Simulation summary

compound, case, method, remark, NQCC C_Q for ¹⁷O [MHz]
amorphous InGaZnO4, "O atom (bonded to 1 In, 1 Ga and 2 Zn; 3.94 Å from the defect) at interstitial H (charge -1; as H on metal; nearest metals In at 1.8 Å, In at 2.0 Å, Ga at 2.7 Å, Zn at 2.7 Å and Zn at 3.0 Å)", HSE06 on r²SCAN geometries, "such values missed their lab check; a learned potential made the glass; usually not the lowest form at this charge; includes a lasting rearrangement of the glass; the sign means little, as η is near 1", -1.42